{"formula": "FeNiB2", "sg": "#26", "case": "S incorporated on the B sublattice (S_B) (site 1 of 2), doped with 25% sulfur", "xc": "DFT-PBEsol", "average DOS within approximately ±0.4 eV of the Fermi level [states/eV per atom]": 0.637, "spin polarization near the Fermi level [%]": -35.40, "total spin moment ms of the cell [Bohr magnetons]": 2.721, "maximum spin magnetic moment on a single atom [Bohr magnetons]": 1.440}
{"formula": "Co2Si", "sg": "#62", "case": "In incorporated on the Si sublattice (In_Si), substitution level 1/8", "xc": "DFT-PBE", "average DOS within approximately ±0.4 eV of the Fermi level [states/eV per atom]": 1.036, "spin polarization near the Fermi level [%]": -18.27, "total spin moment ms of the cell [Bohr magnetons]": 6.954, "maximum spin magnetic moment on a single atom [Bohr magnetons]": 0.706}
{"formula": "TaSTe", "sg": "#187", "case": "N incorporated on the S sublattice (N_S), doped with 25% nitrogen", "xc": "DFT (LDA)", "average DOS within approximately ±0.4 eV of the Fermi level [states/eV per atom]": 0.679}
{"formula": "Hf4C3N", "sg": "#221", "xc": "WC", "remark": "doubtful: the k-mesh, or the interpolation on it, may be too coarse", "average DOS within approximately ±0.4 eV of the Fermi level [states/eV per atom]": 0.194}
{"formula": "Ti4InAlC2", "sg": "P-6m2", "case": "N substituting for C, 1 in 8", "xc": "DFT-PBEsol", "average DOS within approximately ±0.4 eV of the Fermi level [states/eV per atom]": 0.373}
{"formula": "GaB3Sb4", "sg": "Pmm2", "xc": "DFT-PBE", "average DOS within approximately ±0.4 eV of the Fermi level [states/eV per atom]": 0.044}
{"formula": "ZnZr2", "sg": "#69", "xc": "DFT-PBE", "average DOS within approximately ±0.4 eV of the Fermi level [states/eV per atom]": 0.935}
{"formula": "fluorite-type Al2Cu", "case": "Sn incorporated on the Al sublattice (Sn_Al), substitution level 1/16", "xc": "DFT-r2SCAN", "average DOS within approximately ±0.4 eV of the Fermi level [states/eV per atom]": 0.258}
{"formula": "TiMo3CN3", "sg": "P3m1", "case": "B substituting for N (site 2 of 6), 16.7% B", "xc": "DFT-PBE", "average DOS within approximately ±0.4 eV of the Fermi level [states/eV per atom]": 0.482}
{"formula": "KTiO3", "sg": "#25", "case": "neutral H in an interstitial position (H_i), 30-atom host supercell", "xc": "SCAN", "average DOS within approximately ±0.4 eV of the Fermi level [states/eV per atom]": 0.366}
{"formula": "Sc4C3N", "sg": "#221", "xc": "r2SCAN+D3(BJ)", "average DOS within approximately ±0.4 eV of the Fermi level [states/eV per atom]": 0.565, "VRH shear modulus G [GPa]": 94.37, "Hill-averaged Young's modulus [GPa]": 240.0, "frequency of the highest optical mode at Γ in the computed cell [cm-1]": 508.6, "ΔH_mix relative to ScN (Fm-3m) and ScC (Fm-3m) [meV/atom]": 29.9, "Poisson's ratio (Hill)": 0.272}
{"formula": "HfTa2C3", "sg": "P2/m", "case": "neutral Ta vacancy (site 2 of 3), 24-atom cell", "xc": "DFT-PBEsol", "average DOS within approximately ±0.4 eV of the Fermi level [states/eV per atom]": 0.223}
{"formula": "GaBSb2", "sg": "#160", "case": "neutral Sb-on-B antisite defect (Sb_B), 28-atom host supercell", "xc": "DFT-PBEsol", "average DOS within approximately ±0.4 eV of the Fermi level [states/eV per atom]": 0.146}
{"formula": "ordered CdS0.5Se0.5", "sg": "#166", "xc": "DFT-r2SCAN", "remark": "doubtful", "average DOS within approximately ±0.4 eV of the Fermi level [states/eV per atom]": 0.055}
{"formula": "Zr3CN", "sg": "#155", "case": "neutral O in an interstitial position (O_i), 30-atom host supercell", "xc": "DFT-PBE", "average DOS within approximately ±0.4 eV of the Fermi level [states/eV per atom]": 0.496}
{"formula": "Pt10PbSnSi2", "sg": "Pmmm", "case": "neutral Pt vacancy (site 4 of 4), 28-atom cell", "xc": "DFT-PBEsol", "average DOS within approximately ±0.4 eV of the Fermi level [states/eV per atom]": 0.247}